Li2HfCl6 (R-3), sheet, 1 layer by r2SCAN+D3(BJ)-ATM => formation energy -2.14 eV/atom
Ca₂Pd₆Sn (P3̄m1) by LDA (remark: doubtful: it includes the strain energy of another functional's geometry) => formation energy -0.57 eV/atom
AsCaCu (I4₁md) by PBEsol => formation energy -0.77 eV/atom
Ag₅Ti₂ (I4/mmm) by r2SCAN => formation energy -0.03 eV/atom
Co₄CuNi₂ (P3m1) by PBEsol => formation energy 0.01 eV/atom
Al₂CoHf (Cmcm) by MACE-MPA-0 (machine-learned potential) => formation energy -0.56 eV/atom
MnNi4Si4Ge2 (C2) by r2SCAN => formation energy -0.17 eV/atom
In4PAs2Sb (I-42m) by LDA (remark: doubtful: it includes the strain energy of another functional's geometry) => formation energy -0.17 eV/atom
IrMo (P4/mmm) by HSE06 (remark: doubtful: it includes the strain energy of another functional's geometry) => formation energy -0.33 eV/atom
As₂CsNa₂Rb₃ (P3m1) by MACE-MPA-0 (machine-learned potential) => formation energy -0.32 eV/atom
BaO₉Ru₃Sr₂ (R3m) by SevenNet-0 (machine-learned potential) => formation energy -1.79 eV/atom
Ca₆O₈Ta (Fm3̄m) by BEEF-vdW (remark: doubtful: it includes the strain energy of another functional's geometry) => formation energy -2.98 eV/atom
BaBiCu (P6̄m2) by HSE06 (remark: doubtful: it includes the strain energy of another functional's geometry) => formation energy -0.71 eV/atom
Pb2AuI7 (P-1) by HSE06 => formation energy -0.55 eV/atom
Au₂Mg₂Y (I4/mmm) by PET-OMat-S (machine-learned potential) => formation energy -0.64 eV/atom
BaBi₄CaMn₄ (Pm) by PBEsol (remark: not the ground state) => formation energy -0.02 eV/atom
Pb₂SeTe (R3m) by PBEsol => formation energy -0.38 eV/atom
MgCu3O4 (Cmmm) by r2SCAN (remark: doubtful: the cell's symmetry or starting geometry may have kept it from a lower structure) => formation energy -1.20 eV/atom
Co₂₁NiPt₂ (Immm) by SevenNet-l3i5 (machine-learned potential) => formation energy -0.01 eV/atom
Al₃CuGe₂InMg₂ (Amm2) by r2SCAN => formation energy -0.08 eV/atom
MnSn₂Y₆ (P6̄2m) by PBEsol => formation energy -0.41 eV/atom
As₃Ca₂Pd₆ (P6̄2m) by HSE06 (remark: doubtful: it includes the strain energy of another functional's geometry) => formation energy -0.86 eV/atom
MgPdAuZn (F-43m) by r2SCAN+SOC => formation energy -0.55 eV/atom
BaIn₅Rh₂ (Immm) by r2SCAN => formation energy -0.53 eV/atom
Pb2Sn2S3Se (P4mm) by PBEsol => formation energy -0.50 eV/atom
Hf₂In₃Mg (P4/mmm) by PBEsol => formation energy -0.17 eV/atom
WC-type BRu by r2SCAN => formation energy -0.36 eV/atom
CaPb2 (Pnma) by MS-PBEl (remark: doubtful: it includes the strain energy of another functional's geometry) => formation energy -0.39 eV/atom
Ge₂LaMnNb (I4̄m2) by rev-vdW-DF2 (remark: doubtful: it includes the strain energy of another functional's geometry) => formation energy -0.48 eV/atom
Ge₇Nb₁₀ (P3̄1m) by HSE06 (remark: doubtful: it includes the strain energy of another functional's geometry) => formation energy -0.59 eV/atom
CaY2Ag6 (P6/mmm) by optPBE-vdW (remark: doubtful: it includes the strain energy of another functional's geometry) => formation energy -0.30 eV/atom
Ga4NbVP2O16 (I-4) by WC (remark: doubtful: it includes the strain energy of another functional's geometry) => formation energy -2.15 eV/atom